DFT results

gas-phase dissociative ionization e⁻ + TMDSO → (CH3)2SiHOSiH(CH2)CH3 + H⁺ + 2 e⁻, parent molecule: 1,1,3,3-tetramethyldisiloxane by ωB97M-V//ωB97X-D3(BJ) (remark: not checked against measurements) → thermodynamic threshold energy at 0 K 17.77 eV
gas-phase dissociative electron attachment e⁻ + Sn(NHMe)4 → Sn(NHMe)3⁻ + NHMe by PBE0-D3(BJ)//ωB97X-D3(BJ) (remark: not checked against measurements) → thermodynamic threshold energy at 0 K 0.66 eV
reaction LaCl3(g) + e⁻ → LaCl2⁺(g) + Cl⁻(g) + e⁻ by B2GP-PLYP-D3(BJ)//ωB97X-D3(BJ) (remark: not checked against measurements) → thermodynamic threshold energy at 0 K 7.68 eV
gas-phase DI channel e⁻ + WOBr3 → 2e⁻ + WOBr2⁺ + Br by B2GP-PLYP-D3(BJ)//ωB97X-D3(BJ) (remark: not checked against measurements) → thermodynamic threshold energy at 0 K 11.68 eV